{"formula": "InGaNAs", "sg": "Pm", "xc": "MACE-MPA-0 (machine-learned potential)", "remark": "without LO-TO splitting", "highest phonon wavenumber at q = 0 (without LO–TO splitting) [cm⁻¹]": 511}
{"formula": "Sn2SiC2", "sg": "R3m, no. 160", "xc": "LDA", "remark": "doubtful", "average DOS within approximately ±0.2 eV of the Fermi level [states/eV per atom]": 0.238}
{"formula": "Al8LaCa", "sg": "Cmmm, no. 65", "xc": "PBE", "average DOS within approximately ±0.2 eV of the Fermi level [states/eV per atom]": 0.476}
{"formula": "La3YO6", "sg": "Pm", "case": "-0.5% biaxial strain in the (001) plane", "xc": "PBEsol", "remark": "doubtful", "hole effective mass mh* harmonically averaged over directions [m0]": 1.626}
{"formula": "Zn2FeCr", "sg": "P4/mmm, no. 123", "xc": "PW91", "remark": "not the ground state", "average DOS within approximately ±0.2 eV of the Fermi level [states/eV per atom]": 0.722, "Fermi-surface average of vF [10⁵ m/s]": 2.529, "spin polarization around the Fermi energy [%]": -31.34, "largest atomic spin magnetic moment [μ_B]": 2.679}
{"formula": "Ga3SeS2", "sg": "C2/m", "xc": "PET-MAD-S 1.6+D3(BJ) (machine-learned potential)", "average volume per atom [Å^3/atom]": 22.4}
{"formula": "Ir2Ag3LiO6", "sg": "C2/m, no. 12", "xc": "HSE06", "largest atomic spin magnetic moment [μ_B]": 0.604}
{"formula": "Ti2CaBaO6", "sg": "Pmm2, no. 25", "xc": "PBE", "computed band gap [eV]": 2.08}
{"formula": "Zn6S2Se3Te", "sg": "Cm", "xc": "PBEsol", "remark": "doubtful", "hole effective mass mh* harmonically averaged over directions [m0]": 0.274}
{"formula": "NiPtSi2", "sg": "Pmc2_1, no. 26", "case": "+2% uniaxial deformation along [010], cell otherwise fixed", "xc": "WC", "D(EF) [states/eV per atom]": 0.284}
{"formula": "trigonal Se", "sg": "P3_221, no. 154", "observed": "band gap = 1.8 eV (298 K)", "xc": "r2SCAN+rVV10", "remark": "doubtful: it relaxed to a cell whose proportions differ from the given one's by over 8%", "computed band gap [eV]": 1.04}
{"formula": "Zr2Hf2CN3", "sg": "R3m, no. 160", "case": "+3% axial strain in the [0001] direction", "xc": "r2SCAN+rVV10", "computed band gap [eV]": 0.00}
{"formula": "RuTiBa2O6", "sg": "P4/mmm, no. 123", "case": "+1% biaxial strain parallel to (100)", "xc": "PBE", "remark": "doubtful", "largest atomic spin magnetic moment [μ_B]": 0.463}
{"formula": "Sb2Te3", "case": "two-dimensional structure, uniaxial strain εxx = +0.8%, x ∥ shortest lattice vector", "xc": "LDA", "CBM depth below vacuum [eV]": 4.42}
{"formula": "InTe", "case": "two-dimensional structure", "xc": "PBE", "mean in-plane stiffness (2D Young's modulus) [N/m]": 38.31}
{"formula": "AlFeLa2O6", "sg": "Fm-3m, no. 225", "xc": "LAK", "remark": "doubtful: the cell isn't fully relaxed", "largest atomic spin magnetic moment [μ_B]": 4.142}